Computed values

[Boltzmann transport in two models of scattering (r2SCAN's bands fitted to HSE06's, with spin-orbit coupling)] Tl4PbTe3 (I4/mcm), temperature: 600, bands: hse06, doping: 21: two-signed Seebeck coefficient at 600 K = 0.0 μV/K
[Boltzmann transport in two models of scattering (r2SCAN's bands fitted to HSE06's, with spin-orbit coupling)] CrSi2 (I4/mmm): two-signed Seebeck coefficient at 600 K = 0.0 μV/K
[Boltzmann transport in two models of scattering (r2SCAN's bands fitted to HSE06's, with spin-orbit coupling)] LuBi (P-6m2): two-signed Seebeck coefficient at 600 K = 0.0 μV/K
[Boltzmann transport in two models of scattering (r2SCAN's bands fitted to HSE06's, with spin-orbit coupling)] ScRhSe3 (R3c), temperature: 600, bands: hse06, doping: 21: two-signed Seebeck coefficient at 600 K = 0.0 μV/K
[Boltzmann transport in two models of scattering (r2SCAN's bands fitted to HSE06's, with spin-orbit coupling)] HfTe (P-6m2): two-signed Seebeck coefficient at 600 K = 0.0 μV/K
[Boltzmann transport in two models of scattering (r2SCAN's bands fitted to HSE06's, with spin-orbit coupling)] CdSbAs (I212121), temperature: 600, bands: hse06, doping: 19: two-signed Seebeck coefficient at 600 K = -32 μV/K
[Boltzmann transport in two models of scattering (r2SCAN's bands fitted to HSE06's, with spin-orbit coupling)] TiS2 (Cmce), temperature: 600, bands: hse06, doping: 21: two-signed Seebeck coefficient at 600 K = 0.0 μV/K
[Boltzmann transport in two models of scattering (r2SCAN's bands fitted to HSE06's, with spin-orbit coupling)] Bi2CdTe4 (R-3m), temperature: 600, bands: hse06, doping: 19: two-signed Seebeck coefficient at 600 K = 0.0 μV/K
[Boltzmann transport in two models of scattering (r2SCAN's bands fitted to HSE06's, with spin-orbit coupling)] WSi2 (P6222): two-signed Seebeck coefficient at 600 K = 29 μV/K
[Boltzmann transport in two models of scattering (r2SCAN's bands fitted to HSE06's, with spin-orbit coupling)] CdSb2 (I4122), temperature: 600, bands: hse06, doping: 19: two-signed Seebeck coefficient at 600 K = -32 μV/K
[Boltzmann transport in two models of scattering (r2SCAN's bands fitted to HSE06's, with spin-orbit coupling)] AgGe2SbTe4 (R-3m), temperature: 600, bands: hse06, doping: 21: two-signed Seebeck coefficient at 600 K = 7 μV/K
[Boltzmann transport in two models of scattering (r2SCAN's bands fitted to HSE06's, with spin-orbit coupling)] Tl3InTe4 (I-42m), temperature: 600, bands: hse06, doping: 20: two-signed Seebeck coefficient at 600 K = -60 μV/K
[Boltzmann transport in two models of scattering (r2SCAN's bands fitted to HSE06's, with spin-orbit coupling)] Bi2Te3 (P-3m1), temperature: 600, bands: hse06, doping: 19: two-signed Seebeck coefficient at 600 K = 82 μV/K